DFT results

formula; symmetry; functional; length of lattice vector a [Å]; lattice parameter c [Å]
SmCr4Ge2; I4/mcm; GGA-PBE; 7.837; 7.471